DFT results

Zr2MoGe2 in P4/mbm, (101) face, film 9.9 angstroms in thickness
functional: PBEsol
work function: 3.8 eV

ScRuNiSi2 in I-4m2, (100) face, film 11.5 angstroms in thickness
functional: optPBE-vdW
work function: 4.6 eV

SrAu2AgZn2 in P-3m1, (10-10) face, film 11.6 angstroms in thickness
functional: PBEsol
work function: 4.1 eV

ZrTiAg in I4mm, (100) face, film 9.3 angstroms in thickness
functional: PBEsol
work function: 3.5 eV

CoCuAl in P21/m, (100) face, film 15.4 angstroms in thickness
functional: PBEsol+SOC
work function: 4.4 eV

EuRu2As2, (101) thin film, around 8 Å in thickness
functional: PBEsol
work function: 4.6 eV

TaRuRhGa in I-4m2, (100) face, film 6.2 angstroms in thickness
functional: AM05
work function: 4.3 eV

MoRu2Ni in Imm2, (100) face, film 8.1 angstroms in thickness
functional: HISS+SOC
work function: 4.4 eV